DFT results

* Al2NaKS4 (I-4): PET-MAD, harmonic, on a structure that the potential relaxed and DFT didn't wavenumber of the lowest-lying q = 0 optical phonon computed with an ML potential (negative for an unstable mode) 79 cm^-1, maximum phonon frequency at Γ from a machine-learned interatomic potential (no NAC) 456 cm^-1, lowest phonon frequency at cell-doubling wavevectors from a machine-learning potential (negative if imaginary) -23 cm^-1, MLIP minimum phonon frequency ω_min (negative if imaginary, otherwise 0) -23 cm^-1, maximum phonon frequency (machine-learning potential) 526 cm^-1
* EuB2O3F2 (P31m): a learned potential, harmonic, on a structure that the potential relaxed and DFT didn't wavenumber of the lowest-lying q = 0 optical phonon computed with an ML potential (negative for an unstable mode) 122 cm^-1, maximum phonon frequency at Γ from a machine-learned interatomic potential (no NAC) 1081 cm^-1, lowest phonon frequency at cell-doubling wavevectors from a machine-learning potential (negative if imaginary) 80 cm^-1, MLIP minimum phonon frequency ω_min (negative if imaginary, otherwise 0) 0 cm^-1, maximum phonon frequency (machine-learning potential) 1261 cm^-1, first moment of the normalised phonon DOS from a machine-learned potential 542 cm^-1